First-principles data

With r²SCAN+rVV10 with HSE06 band edges, we obtain for the tetragonal ZnSnP2(110)/orthorhombic InBr(110) interface a valence offset (film less substrate) of 0.167 eV and a conduction offset (film less substrate) of 0.578 eV. Calculations on the cubic In2O3(100)/CaFe2O4-type SrY2O4(001) interface with r²SCAN+rVV10 with HSE06 band edges yield a valence offset (film less substrate) of -0.270 eV and a conduction offset (film less substrate) of -2.97 eV.